Simulation summary

HSE06 ΔSCF on r²SCAN geometries gives an O atom (neighbours Ga at 1.86 Å (which has 4 O), Ga at 1.88 Å (4 O), In at 2.20 Å (5 O); 2.41 Å from the defect) at an O vacancy (charge +2; the missing O was bonded to 2 Ga and 1 Zn; nearest metals Ga at 1.6 Å, Zn at 1.9 Å, Zn at 2.5 Å, Ga at 2.8 Å and Zn at 3.1 Å) in amorphous InGaZnO₄ (remark: not checked against measurements; a learned potential made the glass; includes a lasting rearrangement of the glass; without the cell's charged background, about 0.2 eV higher per unit of positive charge) an O 1s core-level shift (CLS) from the mean O binding energy in the pristine film of 0.50 eV.